DFT results

Task: estimate the DFT (r2SCAN) result for SrNbN2 (P4/nmm, tetragonal).
Answer: magnetic moment per atom 0.00 μ_B/atom

Task: estimate the DFT (r2SCAN) result for Heusler UNi2Sn.
Answer: formation energy -0.26 eV/atom

Q: What does DFT (r2SCAN) give for LiMnCl3 (R3c, rhombohedral)?
A: The max. atomic moment is 4.41 μ_B, the saturation magnetisation μ_0M_s is 0.00 T and the energy gain of the FM state over the most stable alternative spin configuration is -45 meV per magnetic atom.

Q: What does r2SCAN+rVV10 give for CsBiTe2 (P-3m1)?
A: The rigidity modulus is 15 GPa and the tensile modulus is 37 GPa.

Task: estimate the hybrid DFT (HSE06) result for Na2CaSbH (P4/mmm, tetragonal).
Answer: magnetic moment per atom 0.00 μ_B/atom

Task: estimate the hybrid DFT (HSE06) result for SrBeO2 (I-42d, tetragonal).
Answer: calculated energy gap 6.40 eV

Q: What does DFT (r2SCAN) give for BaSrTiO4 (Cmcm)?
A: The volume is 17.4 A^3/atom.

Q: What does HSE06 under pressure (with r2SCAN+rVV10's cells and pressures) give for LiAg3I4 (P-43m, cubic)?
A: The HSE06 hydrostatic gap deformation potential ∂Eg/∂ln V is -0.69 eV and the HSE06 volume deformation potential of the minimum direct band gap is -0.69 eV.

Q: What does DFT-PBE give for CsZn4P3 (P4/mmm, tetragonal)?
A: The formation energy is -0.33 eV/atom.

Task: estimate the DFT-PBE result for USbO5 (Pmma, orthorhombic).
Answer: max. atomic moment 0.76 μ_B, saturation magnetisation μ_0M_s 0.00 T, absolute DOS spin polarization at EF 0.0 % and energy gain of the FM state over the most stable alternative spin configuration -2 meV per magnetic atom

Q: What does HSEsol give for Hf3Te2S2Cl4 (P2, monoclinic)?
A: The magnetic moment per atom is 0.00 μ_B/atom.

Q: What does DFT (r2SCAN) give for LiCu2TaSe4 (P-42m, tetragonal)?
A: The magnetic moment per atom is 0.00 μ_B/atom.

Q: What does DFT (r2SCAN) give for MnThBr6 (R3, rhombohedral)?
A: The calculated lowest direct bandgap is 3.31 eV.

Task: estimate the r2SCAN+rVV10 result for K2Tl2Al3F13 (P2_1/m, monoclinic).
Answer: volume 14.6 A^3/atom

Task: estimate the hybrid DFT (HSE06) result for Lu2TaO5(OH) (Pc, monoclinic).
Answer: crystal density 9.04 g cm⁻³ and energy relative to the most stable decomposition products 32 meV/atom

Task: estimate the hybrid DFT (HSE06) result for Cs2SnBi2 (Ibam, orthorhombic).
Answer: calculated lowest direct bandgap 1.05 eV, crystal density 5.26 g cm⁻³ and energy relative to the most stable decomposition products -22 meV/atom

Q: What does DFT (r2SCAN) give for Na3PSe2S2 (P2_12_12, orthorhombic)?
A: The magnetic moment per atom is 0.00 μ_B/atom.

Task: estimate the DFT (r2SCAN) result for W2ReCo (P4_2/mmc, tetragonal).
Answer: max. atomic moment 1.51 μ_B, saturation magnetisation μ_0M_s 0.35 T, absolute DOS spin polarization at EF 41 % and energy gain of the FM state over the most stable alternative spin configuration 13.6 meV per magnetic atom

Q: What does an independent-particle absorption spectrum (r2SCAN, shifted to G0W0's gap) give for BaSi5PN9 (Cm, monoclinic) (gap: G0W0, wavelength: 589, thickness: 500)?
A: The calculated optical absorption edge minus bandgap is 0.44 eV, the 589 nm refractive index is 1.98 and the refractive-index anisotropy at 589 nm is 0.041.

Task: estimate the DFT (r2SCAN) result for the (111) surface of Au3Al (Pm-3m, cubic) (remark: perhaps lowered by a distortion).
Answer: surface energy per unit area 0.81 J/m²

Q: What does DFT (r2SCAN) give for BiCuF6 (R-3)?
A: The volume is 11.1 A^3/atom.

Task: estimate the DFT (r2SCAN) result for LiMn6Ga2Ge4 (Amm2, orthorhombic).
Answer: formation energy -0.16 eV/atom

Q: What does DFT-PBE give for monoclinic KCrF3?
A: The crystal density is 3.21 g cm⁻³, the energy relative to the most stable decomposition products is 114 meV/atom and the atomization energy per atom is 4.18 eV/atom.

Task: estimate the DFT-PBE result for Li2FeNbO6 (R3, rhombohedral).
Answer: calculated lowest direct bandgap 1.22 eV